According to r2SCAN meta-GGA, CdZn3S4 [Pmn21] has a magnetic moment per atom of 0.00 Bohr magnetons per atom.